First-principles data

YZr3 (Cmcm) by r²SCAN → unscreened free-electron (Drude) plasma energy 3.11 eV, minimum Drude plasma frequency over polarization directions 2.67 eV, first (lowest) plasmon energy 7.35 eV, plasmonic figure of merit −ε′/ε″ at 633 nm 0.08, solar absorptance of an opaque sample 39 %, T_lum (film thickness 10 nm) 17 %
InGa8 (I4/mmm) by r²SCAN → heat of formation 0.14 eV atom⁻¹
C12H8N2O5 (C2/c) by r2SCAN+rVV10 → heat of formation -0.11 eV atom⁻¹
Zn(O2)Cl2 (P-1) by r2SCAN+rVV10 → calculated band gap Eg 3.08 eV
C10H14N3NaO5S (P-1) by r2SCAN+rVV10 → shear modulus 10.2 GPa, Young's modulus 26.5 GPa, Poisson ratio 0.30, density 1.64 g/cm^3, inverse volume compressibility 18.8 GPa, elastic anisotropy (universal index) 3.9
KPbInCl6 (P-31c) by r2SCAN+rVV10 shifted to the HSE06 gap → zero-frequency electronic refractive index 1.79, optical permittivity ε_opt 3.19, refractive index at 589 nm 1.82, optical anisotropy Δn in the long-wavelength limit 0.048, Δn(589 nm) 0.053, Abbe no. 29
ordered Hg0.75Cd0.25S (Pmn21) by r2SCAN+rVV10 → elastic modulus c44 11.7 GPa, elastic modulus c55 11.7 GPa, elastic modulus c66 12.9 GPa
Y2NiGa2 (C2/m) by r²SCAN → mean Bader charge on yttrium atoms 1.61 e, mean Bader charge on nickel atoms -1.03 e, mean Bader charge on gallium atoms -1.10 e
Ba2CuAu2 (C2/m) by r²SCAN → elastic modulus c44 17.4 GPa, elastic modulus c55 16.7 GPa, elastic modulus c66 15.9 GPa, elastic modulus c15 -5.5 GPa, elastic modulus c25 -1.7 GPa, elastic modulus c35 -4.2 GPa
Ca6Au2N3Cl (P-3m1) by r²SCAN → mean Bader charge on calcium atoms 1.42 e, mean Bader charge on gold atoms -0.85 e, mean Bader charge on nitrogen atoms -1.99 e, mean Bader charge on chlorine atoms -0.87 e
AgIrTe4 (P2/m) by r2SCAN+rVV10 → absorptive part of the interband relative permittivity at 3 eV 16, absorptive part of the interband relative permittivity at 5 eV 7.1
Li2SrNpF8 (C2) by r2SCAN+U → volume 13.1 Å3/atom
MgV2O4 (I41/a) by r2SCAN+U → elastic modulus c16 -1.6 GPa
CaAl2Se4 (Cccm) by r2SCAN+rVV10 shifted to the HSE06 gap → zero-frequency electronic refractive index 2.34, optical permittivity ε_opt 5.49, refractive index at 589 nm 2.45, optical anisotropy Δn in the long-wavelength limit 0.104, Δn(589 nm) 0.118, Abbe no. 18
ordered Sr0.5Ca0.5Ag (Amm2) by r²SCAN → absorption cross section per unit volume of a small sphere in water from 400 to 700 nm 43 μm²/μm³, absorption cross section per unit volume of a small sphere in water from 700 to 1350 nm 6.8 μm²/μm³
TiPt6Cu3 (P21/m) by r²SCAN → titanium 3d occupation number per atom 2.7, normalized first moment of the occupied Ti 3d projected density of states about EF -3.10 eV, platinum 5d occupation number per atom 9.0, normalized first moment of the occupied Pt 5d projected density of states about EF -3.51 eV, copper 3d occupation number per atom 9.7, normalized first moment of the occupied Cu 3d projected density of states about EF -2.36 eV
Sr6Y2Al4O15 (C2) by r²SCAN → electric field gradient Vzz at Y -5.99 ×10²¹ V/m², EFG asymmetry parameter η at the Y site 0.07
Ca5Ag2Al (I4/mcm) by r²SCAN → orbital-resolved DOS at EF for Ca 3d (eV⁻¹ per Ca atom) 0.46, orbital-resolved DOS at EF for Ag 4d (eV⁻¹ per Ag atom) 0.026, orbital-resolved DOS at EF for Al 3p (eV⁻¹ per Al atom) 0.76
Sm2Mo2C3 (C2/m) by r²SCAN → ε′(633 nm) 6.1, imaginary part of the dielectric function at 633 nm 13
Ti3Fe (Immm) by r²SCAN → Js 0.092 T, P(EF) 15 %
Cu2ZrSn2S5 (C2/m) by r²SCAN → elastic modulus c46 12.8 GPa
HfNb2Mo (P4/mmm) by r²SCAN → average atomic basin volume of hafnium from Bader analysis 17.7 Å^3, average atomic basin volume of niobium from Bader analysis 18.4 Å^3, average atomic basin volume of molybdenum from Bader analysis 18.7 Å^3
spinel MgSc2Te4 by r2SCAN+rVV10 → scandium 3d occupation number per atom 1.6, tellurium 5s occupation number per atom 1.8, barycentre of the filled part of the Te 5s band referenced to the valence band edge Ev -10.61 eV, tellurium 5p occupation number per atom 4.9, barycentre of the filled part of the Te 5p band referenced to the valence band edge Ev -2.18 eV
cubic perovskite lead manganite by r2SCAN+U → mean Bader charge on lead atoms 1.51 e, mean Bader charge on manganese atoms 1.98 e, mean Bader charge on oxygen atoms -1.16 e
ZnMnSeS (R3m) by r²SCAN → minimum zinc–sulfur bond distance d_min 2.34 Å, minimum manganese–sulfur bond distance d_min 2.41 Å, minimum zinc–selenium bond distance d_min 2.45 Å
Na3TmSc2Se6 (C2/m) by r²SCAN → heat of formation -1.89 eV atom⁻¹
RuIrZn (I4mm) by r²SCAN (remark: metallic, and in good metals electrons carry most of the heat) → ratio of bulk to shear moduli (K/G) 1.94, longitudinal acoustic velocity 5.22 km/s, transverse speed of sound 2.89 km/s, average sound speed v_avg 3.21 km/s, Debye temperature 398 K, minimum lattice thermal conductivity κ_min 1.1 W/m-K
YPt4Zn (F-43m) by r²SCAN → density of states at the Fermi level with spin-orbit coupling 0.40 per eV per atom, cohesive energy Ec including the spin-orbit interaction 5.15 eV atom⁻¹
CaCo2SiC (Cmcm) by r²SCAN → mean Bader charge on calcium atoms 1.39 e, mean Bader charge on cobalt atoms -0.16 e, mean Bader charge on silicon atoms -0.07 e, mean Bader charge on carbon atoms -1.01 e
Li2CuI3 (Cc) by r2SCAN+rVV10 → average atomic basin volume of lithium from Bader analysis 4.1 Å^3, average atomic basin volume of copper from Bader analysis 17.0 Å^3, average atomic basin volume of iodine from Bader analysis 51.7 Å^3
Cu2ZnO4 (I41/amd) by r²SCAN → incompressibility 96 GPa
ScTa2Fe3 (P4/mmm) by r²SCAN → intraband plasma frequency 3.17 eV, root-mean-square Fermi velocity 3.31 ×10⁵ m/s, ρ0λ product 17.5 ×10⁻¹⁶ Ω m², minimum plasma frequency 3.10 eV, maximum plasma frequency 3.20 eV, product of bulk resistivity and mean free path (ρ0λ) along the optimal axis 17.4 ×10⁻¹⁶ Ω m²